Simulation summary

compound, space group, system, theory, remark, ideal tensile strength (first peak of the true stress) [GPa], engineering tensile strain at the peak stress [%]
aluminum nitride, P63mc, "ordered alloy formed by replacing 1 out of every 8 N atoms with C, wurtzite structure, neutral Al8N7C cell of symmetry Cm, in tension along [0001], other stresses relaxed", DFT (r2SCAN), "not checked against measurements; the functionals may not fail in the same way; the cell distorts with no load, and only one orientation of that was followed; earlier instabilities weren't tested; the crystal gives way abruptly", 7.93, 3.1
silicon, Fd-3m, "stretched along [111] with all other stress components relaxed to a constant 4 GPa hydrostatic pressure, stress and strain in excess of their hydrostatic values", DFT-PBEsol, not checked against measurements, 24.4, 20